Calculated properties

Task: estimate the PET-MAD-S 1.6+D3(BJ) (machine-learned potential) result for the (100) facet of GaB2As3 (Imm2) (3.6 Å film).
Answer: surface energy 0.93 J/m2

Q: What does GGA-PBEsol give for the (101) facet of cupric oxide (P42/mmc) (7.6 Å film)?
A: The surface energy is 0.75 J/m2.

Q: What does GGA-PBEsol give for the (110) surface of CoNiGeSi (Pmm2) (9.0 Å film) (remark: doubtful: it includes the strain energy of another functional's geometry)?
A: The surface energy is 1.28 J/m2.

Q: What does EAM (force field) give for the (110) surface of TiAu4 (I4/m) (9.1 Å film)?
A: The surface energy is 1.16 J/m2.

Task: estimate the rVV10 result for the (110) surface of ZrTiN2 (P4/mmm) (8.9 Å film) (remark: doubtful: it includes the strain energy of another functional's geometry).
Answer: surface energy 1.54 J/m2

Q: What does RPBE give for the (11-20) surface of InGaTe2 (R-3m) (8.5 Å film) (remark: doubtful: it includes the strain energy of another functional's geometry)?
A: The surface energy is -0.06 J/m2.

Q: What does GGA-PBEsol give for the (100) facet of SnSiO4 (P-421m) (6.7 Å film)?
A: The surface energy is 1.08 J/m2.

Task: estimate the GGA-PBE result for the (010) facet of ZnMgO2 (Cm) (8.2 Å film) (remark: doubtful: it includes the strain energy of another functional's geometry).
Answer: surface energy 1.16 J/m2

Task: estimate the PET-OMat-S (machine-learned potential) result for the (001) facet of Cr2WSi6 (C222) (6.4 Å film).
Answer: surface energy 1.71 J/m2

Q: What does GGA-PBEsol give for the (100) facet of TiZrSr2O6 (I4/m) (11.2 Å film)?
A: The surface energy is 1.09 J/m2.

Q: What does LDA give for the (11-20) facet of AlGa3PAs3 (R3m) (7.9 Å film) (remark: doubtful: it includes the strain energy of another functional's geometry)?
A: The surface energy is 0.86 J/m2.

Q: What does PET-OMat-S (machine-learned potential) give for the (10-10) facet of AlNiZr (P-62m) (5.9 Å film)?
A: The surface energy is 1.95 J/m2.

Q: What does PET-MAD-S 1.6 (machine-learned potential) give for the (110) facet of GaPtLi2 (F-43m) (8.5 Å film)?
A: The surface energy is 0.97 J/m2.

Q: What does GGA-PBE give for the (100) facet of B27 titanium monosilicide (6.5 Å film)?
A: The surface energy is 2.29 J/m2.

Task: estimate the PET-MAD-S 1.6 (machine-learned potential) result for the (010) facet of GeSi2N4 (P21/m) (7.4 Å film).
Answer: surface energy 2.74 J/m2

Task: estimate the MACE-MPA-0 (machine-learned potential) result for the (100) facet of Cu2SrO3 (Cmmm) (3.9 Å film).
Answer: surface energy 0.84 J/m2

Task: estimate the PBEsol+D3(BJ) result for the (11-20) surface of CaCd2P2 (P-3m1) (8.6 Å film) (remark: doubtful: it includes the strain energy of another functional's geometry).
Answer: surface energy 1.14 J/m2

Q: What does LDA give for the (110) facet of PdCoGeSi (P4mm) (7.0 Å film) (remark: doubtful: it includes the strain energy of another functional's geometry)?
A: The surface energy is 1.31 J/m2.

Task: estimate the MACE-MPA-0 (machine-learned potential) result for the (110) facet of PtLi2Sb (F-43m) (18.0 Å film).
Answer: surface energy 0.62 J/m2

Q: What does PBEsol+D3(BJ) give for the (010) facet of GeSiO4 (Cmmm) (12.3 Å film) (remark: doubtful: it includes the strain energy of another functional's geometry)?
A: The surface energy is 1.59 J/m2.

Q: What does GGA-PBEsol give for the (111) facet of Cu3Au-type Zn3Mn (8.8 Å film) (remark: not the ground state; doubtful: it includes the strain energy of another functional's geometry)?
A: The surface energy is 1.39 J/m2.

Q: What does PET-MAD-S 1.6 (machine-learned potential) give for the (100) facet of ReW4 (C2/m) (19.4 Å film)?
A: The surface energy is 3.83 J/m2.

Q: What does LDA give for the (001) surface of C54 TiGe2 (Fddd) (6.6 Å film) (remark: doubtful: it includes the strain energy of another functional's geometry)?
A: The surface energy is 1.95 J/m2.

Task: estimate the GGA-PBEsol result for the (11-20) facet of WTiCP (R3m) (9.4 Å film).
Answer: surface energy 2.41 J/m2

Task: estimate the GGA-PBEsol result for the (10-10) facet of Sn6CuAu5 (P-3m1) (3.7 Å film).
Answer: surface energy 0.64 J/m2

Task: estimate the PET-OMAD-S (machine-learned potential) result for the (100) facet of Ta2Zr3C5 (R-3m) (8.4 Å film).
Answer: surface energy 4.33 J/m2

In experiments on SiO2 (phase not stated), the mean surface energy is 0.2577 J/m² (powder, filler surface in air, sum of dispersion and polar components, gravimetric wetting measurement).
Q: What does PET-OMAD-S (machine-learned potential) give for the (100) surface of alpha-cristobalite SiO2 (P41212) (12.7 Å film)?
A: The surface energy is 1.96 J/m2.

Q: What does PBE+D3(BJ) give for the (11-20) facet of InGaSbBi (R3m) (9.1 Å film) (remark: doubtful: it includes the strain energy of another functional's geometry)?
A: The surface energy is 0.46 J/m2.

Task: estimate the PET-MAD-S 1.6+D3(BJ) (machine-learned potential) result for the (11-20) surface of BaCaF4 (R-3m) (10.3 Å film).
Answer: surface energy 0.55 J/m2

Q: What does GGA-PBE give for the (001) surface of Co2AlBi (P21) (15.0 Å film)?
A: The surface energy is 0.81 J/m2.

Task: estimate the GGA-PBEsol result for the (110) facet of NbNO (I41md) (9.7 Å film) (remark: doubtful: it includes the strain energy of another functional's geometry).
Answer: surface energy 1.47 J/m2

Task: estimate the PBE+D3(BJ) result for the (11-20) facet of delafossite copper indium oxide (9.9 Å film) (remark: doubtful: it includes the strain energy of another functional's geometry).
Answer: surface energy 1.12 J/m2